{"formula": "H-covered Ge(110) with one adatom bound to each topmost Ge", "case": "etch step (*Ge)(*GeH)2Ge• + PF5(g) → (*Ge)(*GeH)2GeF + PF4(g) (the dangling bond taking F from PF5), computational cell spanning 1.36 nm² in the surface plane", "xc": "HSE06-D3(BJ)//r²SCAN+rVV10", "remark": "not checked against measurements", "E(separated products) − E(separated reactants) [eV]": 0.72, "E(adsorbed products) − E(separated reactants) [eV]": 0.37, "E_des of the gaseous product [eV]": 0.35}
{"formula": "alpha-AlF₃ (011̄2) slab with one surplus AlF₃ formula unit on the surface", "case": "ligand transfer F* + TiCl4 → Cl* + TiFCl3, which hands Cl to the added Al atom (originally bonded to 5 F; already with 2 Cl in place of as many F), simulation cell with a 1.92 nm² cross-section parallel to the surface", "xc": "ωB97M-V//r²SCAN+rVV10", "remark": "not checked against measurements; other bonds change too; the product has a lower form", "E_rxn, isolated reactants to isolated products [eV]": 0.82, "energy to desorb the gaseous product [eV]": 2.03}
{"formula": "surface reaction OH(a) → H(a) + O(a) on Si-terminated HfSi(210), indexed with b < c < a", "xc": "RPBE//rev-vdW-DF2", "remark": "not checked against measurements", "energy change of the surface reaction, each species adsorbed on its own [eV]": -0.39}
{"formula": "the reaction CH3CH2OH* → CH3CHOH* + H* on Mo(110) precovered with 1.7 PhEt per nm²", "case": "1.75 nm² cell, PhEt: ethylbenzene", "xc": "optB88-vdW//rev-vdW-DF2", "remark": "not checked against measurements; the search may have missed a lower arrangement of the layer", "energy change of the surface reaction, each species adsorbed on its own [eV]": -0.34}
{"formula": "reaction CH4* → CH3* + H* on Si-terminated IrSi(011) (axes b < a < c) precovered with 8.9 CH3 per nm²", "case": "1.57 nm² of surface per periodic cell", "xc": "r²SCAN+rVV10//rev-vdW-DF2", "remark": "not checked against measurements; the layer rearranges into a lower form than its reference; the layer has a lower arrangement that the search missed", "energy change of the surface reaction, each species adsorbed on its own [eV]": 0.27}
{"formula": "fluorinated α-Al2O3(0001), with 15.3 F per nm²", "case": "ligand transfer F* + AlCl(CH3)2 → CH3* + AlFCl(CH3), which hands CH3 to a top Al atom (originally bonded to 3 O and 3 F; already with 2 CH3 in place of as many F), 1.37 nm² cell", "xc": "rev-vdW-DF2//r²SCAN+rVV10", "remark": "not checked against measurements; a surface atom is also pulled from its site; other bonds change too", "E_rxn, isolated reactants to isolated products [eV]": 1.28, "reaction energy to the adsorbed products, referenced to the separated reactants, excluding desorption [eV]": 0.29, "energy to desorb the gaseous product [eV]": 0.99}
{"formula": "reaction Al(CH3CH(CH2)CH3)(iPr-amd)* → Al(iPr-amd)* + CH3CH(CH2)CH3* on Al-terminated Ni2Al3(10-11)", "case": "iPr-amd: N,N'-diisopropylacetamidinate", "xc": "RPBE//rev-vdW-DF2", "remark": "this method puts whole depositions too far uphill", "energy change of the surface reaction, each species adsorbed on its own [eV]": 0.20}
{"formula": "cyclo[C(CH₂)CHCHCHCH]_ad + O_ad → cyclo[C(CH)CHCHCHCH]_ad + OH_ad on the (100) surface of Rh", "xc": "rev-vdW-DF2", "remark": "not checked against measurements", "energy change of the surface reaction, each species adsorbed on its own [eV]": 0.26}
{"formula": "amorphous As2Se3", "case": "reaction As-Se + H2 → As-H + H-Se of one molecule with one As-Se bond, lowest found in a search over such bonds", "xc": "r²SCAN on r²SCAN+rVV10 geometries", "remark": "the same calculation in r2SCAN+rVV10 missed its lab check on reaction energies; a learned potential made the glass", "ΔE_rxn (vs. free molecule + empty glass, negative = favourable) [eV]": 0.22}
{"formula": "SiH₃CH₃* → SiH₂CH₃* + H* step on a NiSi(111) slab with Ni/Si termination and 1.3 iPr-amd per nm² already adsorbed", "case": "1.54 nm² cell, iPr-amd: N,N'-diisopropylacetamidinate", "xc": "RPBE//rev-vdW-DF2", "remark": "not checked against measurements; an adsorbed state may be short-lived", "energy change of the surface reaction, each species adsorbed on its own [eV]": -0.67}
{"formula": "surface reaction hfac(ads) + N₂H₄(ads) → Hhfac(ads) + NH₂NH(ads) on Ir(100)", "case": "Hhfac: hexafluoroacetylacetone (enol), hfac: hexafluoroacetylacetonate", "xc": "RPBE//rev-vdW-DF2", "remark": "not checked against measurements", "energy change of the surface reaction, each species adsorbed on its own [eV]": -0.07}
{"formula": "the reaction SiCl3I* → SiCl2I* + Cl* on Si-terminated Mo5Si3(110)", "xc": "r²SCAN+rVV10//rev-vdW-DF2", "remark": "not checked against measurements", "energy change of the surface reaction, each species adsorbed on its own [eV]": -1.35}
{"formula": "amorphous SrTiO3", "case": "reaction Sr-O + H2 → Sr-H + H-O of one molecule with one Sr-O bond, mean over 3 typical bonds", "xc": "r²SCAN on r²SCAN+rVV10 geometries", "remark": "the same calculation in r2SCAN+rVV10 missed its lab check on reaction energies; a learned potential made the glass; the search is unsure in glasses with a metal; reducing the cations instead may be far more favourable; many such bonds gave no path; at some sites the attacked bond doesn't fully break", "ΔE_rxn (vs. free molecule + empty glass, negative = favourable) [eV]": 1.32}
{"formula": "H atom transfer from adsorbed CH₂NH to the Al-terminated NiAl(100) surface, leaving CHNH*", "xc": "optB88-vdW//rev-vdW-DF2", "remark": "not checked against measurements", "energy change of the surface reaction, each species adsorbed on its own [eV]": -0.30}
{"formula": "H₂O(ads) → OH(ads) + H(ads) on Ru(0001) with 2.9 nm⁻² of preadsorbed trimethylenemethane", "case": "1.02 nm² cell, tmm: trimethylenemethane", "xc": "optB88-vdW//rev-vdW-DF2", "remark": "not checked against measurements", "energy change of the surface reaction, each species adsorbed on its own [eV]": -0.41}
{"formula": "otherwise H-terminated Si(110)", "case": "reaction BCl3(g) → BCl2* + Cl* (dissociative adsorption) at two top atoms that face each other across a trough (bare Si and bare Si), cell cross-section 1.25 nm² parallel to the surface", "xc": "rev-vdW-DF2//r²SCAN+rVV10", "remark": "not checked against measurements", "ΔE_rxn from the separated reactants to the product [eV]": -2.31}